With ωB97M-V/SMD//B3LYP-D4 with no outer waters, we obtain for [TaO(C₃H₂O₄)(OH)₃]²⁻ in aqueous solution (distorted octahedral, singlet, ligand bound by 2 carboxyl O; ligand, in any protonation state: malonate) a lowest Wiberg bond order from Ta to the ligand's carboxyl O of 0.30, a highest Wiberg bond order from Ta to the ligand's carboxyl O of 0.44, a Wiberg bond order from Ta to oxo of 1.64, a lowest Wiberg bond order from Ta to hydroxide of 0.68 and a highest Wiberg bond order from Ta to hydroxide of 0.77.